First-principles data

DFT-r2SCAN run on O vacancy near the monoclinic-HfO2(001)/amorphous-SiO2 interface, 0.2 Å from interface 1 in m-HfO2 (remark: one site in one model; one charge is only metastable; a lower electronic state wasn't relaxed; the same calculation in HSE06 missed its lab check) finished: -1/-2 transition energy with respect to the valence-band top of monoclinic HfO2 = 4.79 eV